Computed values

Bi3AsSe3 (space group P21/m, no. 11); GGA-PBEsol; G_Hill 20.57 GPa; E_VRH 52.29 GPa; isotropic Poisson ratio (VRH) 0.271; longitudinal wave velocity of the polycrystalline aggregate 2.912 km/s; polycrystalline transverse sound velocity 1.631 km/s; Debye temperature derived from elastic moduli 176.3 K
Sc3Rh4Zn (space group R-3m, no. 166); PET-OMat-S (machine-learned potential); G_Hill 58.74 GPa; E_VRH 154.6 GPa; elastic stiffness coefficient c11 220.6 GPa; elastic stiffness coefficient c12 102.9 GPa; elastic stiffness coefficient c13 96.94 GPa; elastic stiffness coefficient c33 227.6 GPa
Zr8Cr2FePt (space group C222, no. 21); MACE-MPA-0 (machine-learned potential); G_Hill 17.10 GPa; E_VRH 48.63 GPa; maximum phonon frequency at Γ (simulation cell) 185.7 cm-1; mixing enthalpy with respect to C222 Zr8Fe3Pt and C222 Zr8Cr3Pt -1.429 meV/atom; isotropic Poisson ratio (VRH) 0.422; longitudinal wave velocity of the polycrystalline aggregate 4.084 km/s
TaAlCu4 (space group F-43m, no. 216); EAM (force field); G_Hill 49.67 GPa; E_VRH 129.8 GPa; elastic stiffness coefficient c11 158.9 GPa; elastic stiffness coefficient c12 88.03 GPa; elastic stiffness coefficient c44 62.30 GPa; maximum phonon frequency at Γ (simulation cell) 370.1 cm-1
Li2SnPb3Cl10 (space group P1); MACE-MPA-0 (machine-learned potential) (remark: doubtful: it relaxed to a cell whose proportions differ from the given one's by over 8%); G_Hill 5.04 GPa; E_VRH 13.67 GPa; maximum phonon frequency at Γ (simulation cell) 306.7 cm-1; mixing enthalpy with respect to P1 LiSn2Cl5 and P1 LiPb2Cl5 0.230 meV/atom; isotropic Poisson ratio (VRH) 0.357; longitudinal wave velocity of the polycrystalline aggregate 2.468 km/s
CaThBr6 (space group Pmma, no. 51); SevenNet-0+D3(BJ) (machine-learned potential); G_Hill 10.64 GPa; E_VRH 28.09 GPa; isotropic Poisson ratio (VRH) 0.320
Ga2Te5 (space group C2/m, no. 12); BEEF-vdW; G_Hill 8.20 GPa; E_VRH 19.31 GPa; isotropic Poisson ratio (VRH) 0.177
CsLiCdO2 (space group P-1, no. 2); SevenNet-l3i5 (machine-learned potential); G_Hill 16.65 GPa; E_VRH 43.74 GPa; isotropic Poisson ratio (VRH) 0.313; longitudinal wave velocity of the polycrystalline aggregate 3.458 km/s; polycrystalline transverse sound velocity 1.804 km/s; Debye temperature derived from elastic moduli 227.4 K
KNi2Sb2P2 (space group Immm, no. 71); MACE-MPA-0 (machine-learned potential); G_Hill 15.39 GPa; E_VRH 41.40 GPa; isotropic Poisson ratio (VRH) 0.345; longitudinal wave velocity of the polycrystalline aggregate 3.688 km/s; polycrystalline transverse sound velocity 1.796 km/s; Debye temperature derived from elastic moduli 211.3 K
CoMg4 (space group Pm-3m, no. 221); PET-OMat-S (machine-learned potential); G_Hill 9.67 GPa; E_VRH 26.98 GPa; elastic stiffness coefficient c11 103.9 GPa; elastic stiffness coefficient c12 12.09 GPa; elastic stiffness coefficient c44 0.44 GPa; maximum phonon frequency at Γ (simulation cell) 386.3 cm-1
Y6NiSi2 (space group P-62m); MACE-MPA-0 (machine-learned potential); G_Hill 22.59 GPa; E_VRH 60.28 GPa; elastic stiffness coefficient c11 95.86 GPa; elastic stiffness coefficient c12 47.68 GPa; elastic stiffness coefficient c13 50.22 GPa; elastic stiffness coefficient c33 66.31 GPa
ordered Ta0.75Nb0.25Ni (space group I4mm, no. 107); MACE-MPA-0 (machine-learned potential); G_Hill 61.88 GPa; E_VRH 164.2 GPa; maximum phonon frequency at Γ (simulation cell) 154.3 cm-1; mixing enthalpy with respect to P4/nmm TaNi and P4/nmm NbNi -5.473 meV/atom; isotropic Poisson ratio (VRH) 0.327; longitudinal wave velocity of the polycrystalline aggregate 4.396 km/s